According to r²SCAN, La6Mg23S (No. 225) has a volume of 25.9 Å3/atom.